Computed values

Zn8AuCa3 (space group R3m) by DFT-r2SCAN => reflectivity at 450 nm 71 %, reflectivity at 550 nm 68 %, reflectivity at 633 nm 70 %, reflectivity at 650 nm 70 %
Ga2BaGeO6 (space group C2/c) by DFT-HSE06 => computed direct gap Eg^dir 4.37 eV, computed E_gap with SO coupling 4.32 eV
Ba5GeBi2 (space group Pnma) by r²SCAN+rVV10 => Bi 6s electron count per atom (filled states) 1.8, centroid of the occupied Bi 6s PDOS (E_VBM = 0) -9.58 eV, Bi 6p electron count per atom (filled states) 4.9, centroid of the occupied Bi 6p PDOS (E_VBM = 0) -1.11 eV
LuOAt (space group P4/nmm) by r²SCAN+rVV10 shifted to the HSE06 gap => RI (long-wavelength limit) 2.32, optical dielectric constant 5.39, refractive index at 589 nm 2.42, static electronic birefringence 0.177, double refraction for 589 nm light 0.217, Abbe value 18
MnIF2 (space group C2/m) by r²SCAN+U+rVV10 => density of states at the Fermi energy including spin-orbit interaction 0.19 per eV per atom
Ga5PdNiSr (space group Imm2) by DFT-r2SCAN => bulk elastic modulus 78 GPa
Pa3AcCs4O12 (space group Im-3m) by DFT-HSE06 => computed band gap Eg 0.0 eV
La2PaPuN6 (space group P21/c) by DFT-r2SCAN => hole effective mass at 11° from the a axis 1.2 m0, hole eff. mass (11° from ab-plane normal) 1.7 m0, hole eff. mass (b direction) 2.1 m0
Sn7Ba6S20 (space group C2/c) by r²SCAN+rVV10 => shortest Sn–S distance 2.34 Å, shortest Ba–S distance 3.09 Å
NiBi2TlO6 (space group R3) by r²SCAN+U => energy above the hull (EAH) 97 meV per atom, theoretical density 9.29 g/cc, E_form (SOC) -0.973 eV atom⁻¹
LuCmSe3 (space group Cmcm) by r²SCAN+rVV10 => formation energy -2.1 eV atom⁻¹
C26H20N2S6 (space group P-1) by r²SCAN+rVV10 => C 2p electron count per atom (filled states) 2.7, centroid of the occupied C 2p PDOS (E_VBM = 0) -5.37 eV, H 1s electron count per atom (filled states) 0.7, centroid of the occupied H 1s PDOS (E_VBM = 0) -5.79 eV, N 2p electron count per atom (filled states) 2.9, centroid of the occupied N 2p PDOS (E_VBM = 0) -6.76 eV
K2Zn2TeO6 (space group C2/m) by DFT-r2SCAN => electron band mass 0.43 m0
AlCo2Tm2 (space group Immm) by DFT-r2SCAN => C44 26.7 GPa, C55 44.8 GPa, C66 41.6 GPa
Au2Pd6Si (space group Amm2) by DFT-r2SCAN => Bader volume averaged over Pd sites 15.7 Å3, Bader volume averaged over Au sites 18.1 Å3, Bader volume averaged over Si sites 8.6 Å3
AlW3 (space group Cmcm) by DFT-r2SCAN => reflectance dip wavelength 420 nm, dip reflectance 52 %
Al2GaV5 (space group I4/mmm) by DFT-r2SCAN => Bader volume averaged over V sites 12.9 Å3, Bader volume averaged over Ga sites 17.4 Å3, Bader volume averaged over Al sites 14.9 Å3
Ni2TaSe2S (space group P21/m) by r²SCAN+rVV10 => DOS at EF 0.61 per eV per atom
Zn2PdSr (space group R3m) by DFT-r2SCAN => shortest Pd–Zn distance 2.55 Å, nearest-neighbour Zn–Zn distance 2.61 Å, shortest Sr–Zn distance 3.07 Å
AlTaSc (space group P4/nmm) by DFT-r2SCAN => shortest Ta–Al distance 2.81 Å, shortest Sc–Al distance 2.88 Å
NiWP8 (space group P-31c) by DFT-r2SCAN => optical absorption per unit volume of a small spherical particle in water between 400 and 700 nm 10 μm²/μm³, optical absorption per unit volume of a small spherical particle in water between 700 and 1350 nm 3.1 μm²/μm³
WVB2 (space group Amm2) by DFT-r2SCAN => Drude plasma frequency 5.72 eV, r.m.s. Fermi speed 5.32 ×10⁵ m/s, product of electrical resistivity ρ and carrier mean free path λ 8.67 ×10⁻¹⁶ Ω m², minimum plasma frequency 4.93 eV, ħω_p (max) 6.20 eV, ρλ product along the best axis 7.48 ×10⁻¹⁶ Ω m²
AuFe2V2 (space group P4/mbm) by DFT-r2SCAN => atomic volume 14 Å^3/atom
HfNiZnO4 (space group Imma) by r²SCAN+U => Zn 3d electron count per atom (filled states) 9.9, centroid of the occupied Zn 3d PDOS (E_VBM = 0) -4.89 eV, Ni 3d electron count per atom (filled states) 8.2, centroid of the occupied Ni 3d PDOS (E_VBM = 0) -2.79 eV, Hf 5d electron count per atom (filled states) 1.7, centroid of the occupied Hf 5d PDOS (E_VBM = 0) -4.28 eV
Al5Cu6Y (space group Fddd) by DFT-r2SCAN => interband contribution to ε2 at 3 eV 17, interband contribution to ε2 at 5 eV 6.8
SnIn2O5 (space group Pnma) by DFT-r2SCAN => C11 262 GPa, C12 163 GPa, C13 111 GPa, C22 287 GPa, C23 140 GPa, C33 245 GPa
PdSc2Se (space group Cmcm) by DFT-r2SCAN => interband contribution to ε2 at 3 eV 10, interband contribution to ε2 at 5 eV 7.9
AuPt3La2Ge4 (space group P-4m2) by DFT-r2SCAN => formation energy -1.0 eV atom⁻¹
Bi2RhTi6 (space group P-62m) by DFT-r2SCAN (remark: With all its spins parallel, the crystal lies 20 meV per spin above this order in r2SCAN, which is far less than in the model. So its spins don't follow the model, and none of these values can be relied on) => TCW -371 K
AuCH5SBr3 (space group P1) by r²SCAN+rVV10 => Drude plasma frequency 2.80 eV, r.m.s. Fermi speed 10.6 ×10⁵ m/s, product of electrical resistivity ρ and carrier mean free path λ 66.0 ×10⁻¹⁶ Ω m², minimum plasma frequency 0.28 eV, ħω_p (max) 4.83 eV, ρλ product along the best axis 22.2 ×10⁻¹⁶ Ω m²
Sn4CuNiSr2 (space group Amm2) by DFT-r2SCAN (remark: metallic, and in good metals electrons carry most of the heat) => Pugh ratio (K/G) 1.84, longitudinal speed of sound 3.98 km/s, transverse elastic wave velocity vt 2.23 km/s, mean acoustic wave velocity 2.48 km/s, ΘD 253 K, minimum lattice thermal conductivity κ_min 0.55 W/(m K)
CaLaTeSe (space group R3m) by r²SCAN+rVV10 => average partial charge on calcium by Bader partitioning 1.44 e, average partial charge on lanthanum by Bader partitioning 1.55 e, average partial charge on tellurium by Bader partitioning -1.44 e, average partial charge on selenium by Bader partitioning -1.55 e